Computed values

Calculations on W on Hf's site next to Y on Hf's site in HfZrO4 (Pc) (polar orthorhombic phase, Hf and Zr in alternate (001) planes, charge 0, spin 1/2, about C1 symmetry, nucleus: Zr with 7 O at 2.02 to 2.27 Å, 3.41 Å from the atom with the most spin) with HSE (remark: hardly checked against measurements for such a metal; the isotropic part is numerically unsure by about 3 MHz; the isotropic part lacks core polarization) yield an A(⁹¹Zr) principal value (smallest in magnitude) of -5.43 MHz, a ⁹¹Zr principal hyperfine coupling constant of intermediate magnitude of -6.09 MHz and an A(⁹¹Zr) principal value (largest in magnitude) of -8.00 MHz.

Calculations on a C atom (bonded to 3 H and Si) of intact adsorbed SiMeCl3 on clean Rh(111) (adsorbed at a surface density of 1.01 × 10¹⁴ per cm²) with PBEsol ΔSCF on r2SCAN+rVV10 geometries (remark: not checked against measurements; at best metastable, as a reacted form is lower) yield a core-level C 1s binding-energy shift (relative to C bonded to 3 H and Si in gaseous SiMeCl3, after adding the adsorbate-free surface's work function) of -1.18 eV.

Calculations on antiferroelectric orthorhombic (Pbca) ZrO2 doped with nitrogen at 3.12% of the anion sites and compensated by vacancies at 1.56% of the oxygen sites (epitaxially constrained to the polar phase's 0% biaxially strained (111) plane, in its own most stable orientation, Zr32O61N2 cell) with HSE06 on r2SCAN+rVV10 geometries (remark: not checked against measurements) yield a relative energy with respect to the ferroelectric Pca2_1 film of -5.0 meV per formula unit.

With ωB97X-D3(BJ), we obtain for the product complex of the gas-phase reaction Hf(CH3)2Cp2 + SiCl(OSiH3)3 → Hf(CH3)2CpCl + Si(OSiH3)3(cyclo[CHCHCHCHCH]) (singlet; second reactant: a molecular model of a chloride; surface modeled: silica) a r(Hf–C) of the scissile bond of 4.22 Å, a bond order (Mayer) of the Hf–C bond broken on going from reactants to products of 0.00, a r(Si–Cl) of the scissile bond of 3.87 Å, a bond order (Mayer) of the Si–Cl bond broken on going from reactants to products of 0.02, a d(Hf–Cl) for the bond formed by the reaction of 2.38 Å and a Mayer bond order of the Hf–Cl bond formed in the reaction of 0.97.

Calculations on gaseous StBu (name: tert-butanethiyl radical) with G0W0@ωB97X-D3(BJ)//ωB97X-D3(BJ) (remark: not checked against measurements) yield a BE of occupied level 7 (levels counted from the highest, degeneracies grouped) of 13.5 eV, a BE of occupied level 8 (levels counted from the highest, degeneracies grouped) of 14.2 eV, a BE of occupied level 9 (levels counted from the highest, degeneracies grouped) of 15.5 eV, a BE of occupied level 10 (levels counted from the highest, degeneracies grouped) of 15.6 eV, a BE of occupied level 11 (levels counted from the highest, degeneracies grouped) of 17.9 eV and a BE of occupied level 12 (levels counted from the highest, degeneracies grouped) of 21.2 eV.

With HSE06 on r2SCAN+rVV10 geometries, we obtain for α-PbO2-type TiO2 co-doped with 1 Sb on Ti sites and 1 N on O sites in 16 formula units (most stable of the configurations tested, unstressed) (remark: the same calculation in r2SCAN+rVV10 missed its lab check; these methods wrongly put other TiO2 phases below rutile; the α-PbO2-type cell's phonons weren't tested) an E − E_rutile of -8.9 meV per formula unit.

With ωB97M-V//ωB97X-D3(BJ), we obtain for the gas-phase ligand exchange MoH2(EtCp)2 + Al(CH3)3 → MoH(EtCp)2(CH3) + AlH(CH3)2 an Eckart-barrier tunneling enhancement factor at the highest saddle point at 100 °C of 1.2, an Eckart-barrier tunneling enhancement factor at the highest saddle point at 200 °C of 1.1, an Eckart-barrier tunneling enhancement factor at the highest saddle point at 300 °C of 1.1 and an Eckart-barrier tunneling enhancement factor at the highest saddle point at 400 °C of 1.

With RPBE ΔSCF on r2SCAN+rVV10 geometries, we obtain for a surface Ta atom (bonded to 3 N, and to 2 O of the adsorbate; level with the adsorbate-free surface's top heavy atom) beside reacted hexafluoroacetylacetone (enol) (split into C5HF6O2 (on Ta) and H (on Ta)) on bare θ-TaN(0001), ending in Ta (adsorbed at a surface density of 1.12 × 10¹⁴ per cm²) (remark: its lab check passed, but had no case like this; the surface is metastable, as it has a lower form; its calibration, in a metal, may not carry over; other products may be lower) a Ta 4f7/2 core-level binding energy relative to EF (calibrated against one experimental peak) of 23.27 eV.

With PBEsol on r2SCAN+rVV10 geometries, we obtain for a substrate-free film of 7 cation layers cut parallel to (0001) from a wurtzite-type AlN crystal (P63mc) (2×2 cell, 3 OH⁻ on the positive face and 3 H⁺ on the negative face, 1 In substituting Al per 33 Å² cell, dopants in the outermost cation layer of the negative face) (remark: the same calculation in r2SCAN+rVV10 missed its lab check) an energy change on moving In from the film's middle to the site, negative if favorable of -0.082 eV per In.

With r2SCAN+rVV10, we obtain for a surface Co atom (bonded to 9 Co, and to C of the adsorbate; 0.2 Å above the adsorbate-free surface's top heavy atom; one of 3 alike) beside intact adsorbed tricarbonyl(1,3-cyclohexadiene)ruthenium on clean Co(0001) (adsorbed at a surface density of 1.19 × 10¹⁴ per cm²) a minimum Co–Co bond length of 2.38 Å, a max. Co-Co bond distance of 2.55 Å and an interatomic distance of the Co-C bond (substrate to adsorbate) of 1.93 Å.

With harmonic transition-state theory on rev-vdW-DF2, we obtain for the reaction CpH* → (Cp)* + H* on Al-terminated D023-ZrAl3(110) (remark: this method missed its lab check on barriers) a 200 °C forward rate constant, log10(k/s⁻¹) of 5.3, a 300 °C forward rate constant, log10(k/s⁻¹) of 6.7, a 400 °C forward rate constant, log10(k/s⁻¹) of 7.7, a 300 °C reverse rate constant per site at unit coverages, log10(k/s⁻¹) of 3.1 and a log10 γ at 300 °C, γ = reaction probability per gas-surface collision of -0.8.

With RPBE//r2SCAN+rVV10, we obtain for the reaction NH2(surface) + 1/2 Br2(g) → Br(surface) + 1/2 N2(g) + H2(g) on AlN(10-10) whose top Al and N atoms carry one NH2 and one H respectively, after Br has displaced 2.2 NH2 per nm² (0.93 nm^2 surface supercell) (remark: not checked against measurements) a mean energy of reaction for building up this coverage from zero of -0.50 eV.

Calculations on solid Y(thd)3(C7H10N2) (C7H10N2 has SMILES CN(C)c1ccncc1) (molecular crystal, space group P21, 2 formula units per primitive cell, hypothetical packing copied from the Tb analogue) with PBE0-D4//rev-vdW-DF2 (remark: the same calculation in rev-vdW-DF2 missed its lab check on differences between like compounds) yield an E_sub (no ZPE or thermal corrections) of 173.9 kJ mol⁻¹, a latent heat of sublimation at 298 K, estimated by subtracting 2RT from the static energy of 169.0 kJ mol⁻¹ and a dispersion component (D4) of the static energy of sublimation of 222.7 kJ mol⁻¹.

With PBEsol on r2SCAN+rVV10 geometries, we obtain for a short-circuited TaC(110)/wurtzite AlN(0001)/TaC(110) capacitor (MFM stack with abrupt interfaces, single-domain FE of 8 cation layers, rock-salt-phase TaC strained to the FE lattice) (remark: the same calculation in HSE06 missed its lab check; an electrode reconstructed) a Φn (P pointing away from the interface) of 2.23 eV, a conduction-band offset from the electrode Fermi level (P toward the interface) of 2.14 eV, a hole barrier Φh at the interface with negative bound polarization charge of 1.99 eV and a p-type SBH (polarization into the interface) of 2.08 eV.

With r2SCAN+rVV10//rev-vdW-DF2, we obtain for SiH2CH3* on NbSi2(10-12) (Si-terminated) with 5.2 I per nm² pre-adsorbed (cell cross-section 1.53 nm^2) (remark: the same calculation in rev-vdW-DF2 missed its lab check on clean surfaces; the layer rearranges into a higher form than its reference, and a lower one may exist) an energy of formation from CH4(g), SiH4(g) and H2(g) of -0.42 eV and a change in adsorption energy relative to the clean surface (positive = weaker binding) of 0.46 eV.

With r2SCAN+rVV10//rev-vdW-DF2, we obtain for the decomposition of MoO2Br2* to MoO2Br* + Br* over silicon-terminated tetragonal MoSi2(112) with preadsorbed chlorine (8.1 atoms/nm²) (cell cross-section 1.24 nm^2) (remark: the same calculation in rev-vdW-DF2 missed its lab check on clean surfaces' barriers; the layer has a lower arrangement that the search missed; the barrier may be far too high, as the path may not begin at the reactant's lowest pose; the saddle has no imaginary mode on a rigid slab; the surface itself rearranges; the layer rearranges into a higher form than its reference, and a lower one may exist; may include a further rebuilding of the surface) a transition-state energy referenced to the vapour-phase reactant of 0.65 eV.

With rev-vdW-DF2 on r2SCAN+rVV10 geometries, we obtain for the reaction Zr-O + HBr → Zr-Br + H-O of one molecule with one Zr-O bond in ZrO2 in non-crystalline form (for one 1.96 Å Zr–O bond chosen for its low-energy transition state, attacked Zr coordinated by 6 O, leaving O by 2 Zr, Zr–O–Zr angle 146°) (remark: the same calculation in r2SCAN+rVV10 missed its lab check on reaction energies; a learned potential made the glass; other bonds change too; the search is unsure in glasses with a metal) an energy change on reaction, starting from the free gas and the gas-free glass (negative when favoured) of 0.22 eV.

Calculations on H loss from adsorbed SiH3Cl to give SiH2Cl* and H* on the Co/Si termination of CoSi(100) after preadsorption of 3.4 CH2CHCH2/nm² (cell cross-section 1.17 nm^2) with r2SCAN+rVV10//rev-vdW-DF2 (remark: the same calculation in rev-vdW-DF2 missed its lab check on clean surfaces' barriers; the layer rearranges into a higher form than its reference, and a lower one may exist; it may split as it lands; the slab's lower magnetic state isn't used) yield an energy barrier for the surface reaction from the adsorbed initial state of 0.17 eV.

With ωB97M-V//ωB97X-D3(BJ), we obtain for the gas-phase dissociative electron attachment e⁻ + Se(NH2)(NEt2) → Se(NH2) + NEt2⁻ (remark: not checked against measurements) a 0 K thermochemical threshold energy of 1.22 eV.

With r²SCAN, we obtain for the N_B-C_B associate in h-BN (at the measured lattice, charge 0, C1 symmetry, atom: the defect's N, with 2 N as neighbours) a N-N-N bond angle of 114 deg.

With LAK on r2SCAN geometries, we obtain for an In atom (bonded to 5 O; 3.41 Å from the defect) at an O vacancy holding two H (charge +2; as one H on metal and a hydroxyl; the missing O was bonded to 2 In, 1 Ga and 1 Zn; nearest metals In at 2.2 Å, Zn at 2.2 Å, In at 2.3 Å, Ga at 2.3 Å and In at 3.4 Å) in amorphous 5:1:3 indium-gallium-zinc oxide (remark: such values missed their lab check, which had only other elements; a learned potential made the glass) a ¹¹⁵In NMR quadrupolar coupling parameter C_Q of 322 MHz.

With HSE, we obtain for C on Si's site next to vanadium (V, which isn't a vacancy) on Si's site in 4H-SiC (P63mc) (4H polytype, charge -1, spin 1, on the quasi-cubic site of Si and the quasi-cubic site of Si, about C1 symmetry, nucleus: C with 4 C at 1.61 to 1.68 Å, part of the defect, 3.06 Å from the atom with the most spin) a smallest-magnitude principal value of the ¹³C hyperfine tensor of 13.0 MHz, a ¹³C hyperfine principal value A2 (intermediate in magnitude) of 13.2 MHz, a ¹³C hyperfine principal value Azz (largest in magnitude) of 16.3 MHz and a core polarisation term of the ¹³C isotropic HFCC of -0.57 MHz.

With transition-state theory on RPBE with r2SCAN+rVV10's prefactor, we obtain for a niobium adatom on tungsten (100) (remark: the same calculation in r2SCAN+rVV10 missed its lab check on barriers) a per-path rate constant for hopping in the lowest-barrier direction at 25 °C of 7.9e-15 s⁻¹, a per-path rate constant for hopping in the lowest-barrier direction at 100 °C of 1.8e-09 s⁻¹, a per-path rate constant for hopping in the lowest-barrier direction at 250 °C of 0.0024 s⁻¹ and a per-path rate constant for hopping in the lowest-barrier direction at 400 °C of 5.9 s⁻¹.

Calculations on the polar orthorhombic Pca21 phase of HfO2 codoped with nitrogen on 1.56% and hydrogen on 1.56% of the anion sites (Hf32O62NH supercell, zero stress) with r2SCAN+rVV10 yield an effective coordination number of hafnium of 6.8, a mean Hf bond length of 2.132 Å, an effective coordination number of oxygen of 3.4, a mean O bond length of 2.130 Å, an effective coordination number of nitrogen of 4.0 and a mean N bond length of 2.123 Å.

Calculations on the reaction Ni(iPr-dad)2* → Ni(iPr-dad)* + iPr-dad* on Ni/Si-terminated NiSi(010) (axes b < a < c) (iPr-dad: 1,4-diisopropyl-1,4-diazabutadiene) with harmonic transition-state theory on optB88-vdW//rev-vdW-DF2 (remark: the same calculation in rev-vdW-DF2 missed its lab check on barriers; the surface itself rearranges; the barrier may be far too high, as the path may not begin at the reactant's lowest pose; the saddle is mainly another motion than the bond's breaking) yield a 200 °C forward rate constant, log10(k/s⁻¹) of 6.0, a 300 °C forward rate constant, log10(k/s⁻¹) of 7.3, a 400 °C forward rate constant, log10(k/s⁻¹) of 8.3, a 300 °C reverse rate constant per site at unit coverages, log10(k/s⁻¹) of -15.0 and a log10 γ at 300 °C, γ = reaction probability per gas-surface collision of 0.0.

Calculations on Al_5 cluster on the hydroxylated (-111) surface of monoclinic HfO2 with 2.3 nm⁻² terminal OH and 2.3 nm⁻² bridging OH (most stable three-dimensional or standing geometry) with r2SCAN+rVV10 yield a minimum Al-Al interatomic distance in the cluster of 2.46 Å, a shortest interatomic distance to O in the surface of 1.83 Å, a qB(cluster) of 2.22 e, a net spin magnetization of the cluster by Hirshfeld partitioning of 0.6 μB and a cluster/support interaction energy with the isolated cluster kept at its adsorbed geometry (positive for attraction) of 6.56 eV.

With BEEF-vdW on rescaled rev-vdW-DF2 geometries, we obtain for outward diffusion of H at the Mo(100) surface (the most weakly bound atom of an adsorbed layer of 15.1 H atoms/nm² (12 per cell), with the others left on the surface, from its most stable site up to 2.15 Å deep to that on the surface) (remark: not checked against measurements) an overall activation energy (no ZPE) of 0.16 eV.

With harmonic transition-state theory on optB88-vdW//rev-vdW-DF2, we obtain for NH3* dissociation to NH2* + H* on CH2CHCH2/Ir(111) with 2.9 CH2CHCH2 species/nm² (cell cross-section 1.03 nm^2) (remark: the same calculation in rev-vdW-DF2 missed its lab check on clean surfaces' barriers) a 200 °C forward rate constant, log10(k/s⁻¹) of 2.7, a 300 °C forward rate constant, log10(k/s⁻¹) of 4.4, a 400 °C forward rate constant, log10(k/s⁻¹) of 5.6, a 300 °C reverse rate constant per site at unit coverages, log10(k/s⁻¹) of 4.5 and a log10 of the unblocked reaction probability per gas-surface encounter at 300 °C (no blocking by the layer) of -5.9.

With rev-vdW-DF2, we obtain for the reaction Al(CH3CH(CH2)CH3)3(g) + Ru(EtCp)2(g) → RuAl(s) + 7/4 EtCpH(g) + 3 CH3C(CH2)CH3(g) + 7/8 C2H4(g) (EtCpH: 1-ethylcyclopentadiene) (remark: this method missed its lab check, putting depositions too far uphill) an E_elec(products) − E_elec(reactants) of 1.19 eV, a ΔG at 200 °C with each gas at 1 bar of -2.03 eV, a ΔG at 300 °C with each gas at 1 bar of -2.65 eV and a ΔG at 400 °C with each gas at 1 bar of -3.26 eV.

With HSE, we obtain for ordinary Si–O bond in the vicinity of the interface of amorphous La2O3 on amorphous SiO2 (2.7 Å into the amorphous SiO2 from interface 1, total charge 0, reaction: Si-O + NH3 → Si-NH2 + H-O) (remark: one path at one site in one model; not checked against measurements) a barrier for the forward reaction of 2.58 eV, a reverse barrier of 2.66 eV and an energy difference between final and initial states, E_f − Ei of -0.08 eV.

Calculations on randomly distributed Co_Si substitutional defects in CoSi2 (No. 225) (2.9 per 100 lattice sites, i.e. 4% of the Si sublattice, ferromagnetic initialization) with GGA-PBEsol yield an atomic RMSD from ideal lattice sites of 0.02 Å and an ε₁,max over all cells, relative to the perfect crystal at equal volume, ±2 points of 0.2 %.

With harmonic transition-state theory on rev-vdW-DF2, we obtain for the reaction SiH4* → SiH3* + H* on Ru/Si-terminated CsCl-type RuSi(110) precovered with 8.2 Cl per nm² (cell cross-section 0.97 nm^2) (remark: this method missed its lab check on clean surfaces' barriers; the layer has a lower arrangement that the search missed; the surface itself rearranges; the layer rearranges into a higher form than its reference, and a lower one may exist; the search may have missed a lower arrangement of the layer; any barrier to entering the layer is left out) a log10 of the unblocked reaction probability per gas-surface encounter at 300 °C (no blocking by the layer) of -0.8.